Calculated properties

| Compound | Symmetry | System | Theory | Remark | Result | experimental value |
|---|---|---|---|---|---|---|
| Ir2NiCuAl2 | P4mm | - | OFR2 | - | electronic density of states near the Fermi level (within about 0.4 eV) 0.533 states/eV per atom | - |
| Nb3GeO6 | P6322 | -0.8% (0001) biaxial strain | optPBE-vdW | - | electronic density of states near the Fermi level (within about 0.4 eV) 0.446 states/eV per atom; E_strain 2.389 meV per atom; mean in-plane stress σ∥ (positive = tensile) -3.417 GPa | - |
| Zr5NbC5 | C2/m | - | hybrid DFT (HSE06) | - | electronic density of states near the Fermi level (within about 0.4 eV) 0.258 states/eV per atom | - |
| Fe13Ge3 | Pm-3m | -3% [111] uniaxial strain | HSE12s | - | electronic density of states near the Fermi level (within about 0.4 eV) 0.269 states/eV per atom; spin polarization near the Fermi level -22.23 %; maximum site-projected spin moment 3.229 μB | - |
| Ti6C3S2 | C2/m | -2% (100) biaxial strain | DFT (LDA) | - | electronic density of states near the Fermi level (within about 0.4 eV) 0.506 states/eV per atom | - |
| B2 MnRh | - | 120° spin spiral | AM05 | - | electronic density of states near the Fermi level (within about 0.4 eV) 0.980 states/eV per atom; maximum site-projected spin moment 3.429 μB; energy relative to the ferromagnetically initialized state -5.809 meV per Mn atom | MnRh (tetragonal CuAu (L1_0) type, P4/mmm): ordered moment = 2.3 μB (for Mn, 77 K, neutron diffraction) |
| W2Mo2NbCrC6 | Cm | -3.6% (001) biaxial strain | HISS | - | electronic density of states near the Fermi level (within about 0.4 eV) 0.203 states/eV per atom; E_strain 74.88 meV per atom; mean in-plane stress σ∥ (positive = tensile) -35.32 GPa | - |
| PdNi5Te6Se2 | R3m | +2% biaxial strain in the (0001) plane | DFT (PBEsol) | - | electronic density of states near the Fermi level (within about 0.4 eV) 0.619 states/eV per atom; E_strain 5.563 meV per atom; mean in-plane stress σ∥ (positive = tensile) 2.185 GPa | - |
| Mn7Pd9 | I4/mmm | -1.2% biaxial strain in the (110) plane | DFT (PBEsol) | not the ground state | electronic density of states near the Fermi level (within about 0.4 eV) 0.492 states/eV per atom; spin polarization near the Fermi level -19.73 %; maximum site-projected spin moment 3.882 μB; E_strain 3.208 meV per atom; mean in-plane stress σ∥ (positive = tensile) -2.793 GPa | - |
| MnPd3Ni12 | P4/mmm | - | DFT (LDA) | - | electronic density of states near the Fermi level (within about 0.4 eV) 1.514 states/eV per atom; spin polarization near the Fermi level -43.96 %; maximum site-projected spin moment 3.052 μB | - |
| Sn5Ge10C | P3m1 | - | SG4 | - | electronic density of states near the Fermi level (within about 0.4 eV) 0.188 states/eV per atom | - |
| Sc3HfCo4 | Pmmm | spins ferromagnetic | GAM | - | electronic density of states near the Fermi level (within about 0.4 eV) 0.524 states/eV per atom; spin polarization near the Fermi level 21.10 %; maximum site-projected spin moment 0.769 μB | - |
| HfZr2TaTe8 | C2/m | - | MS-B86bl | - | electronic density of states near the Fermi level (within about 0.4 eV) 0.418 states/eV per atom | - |
| Pd4In3Sn3 | P2/m | - | hybrid DFT (HSE06) | - | electronic density of states near the Fermi level (within about 0.4 eV) 0.312 states/eV per atom | - |
| SrPtGe | P213 | - | AM05 | - | electronic density of states near the Fermi level (within about 0.4 eV) 0.271 states/eV per atom | - |
| Ca3Ag2Sn2P4 | P-3m1 | - | r²SCAN+rVV10 | - | electronic density of states near the Fermi level (within about 0.4 eV) 0.134 states/eV per atom | - |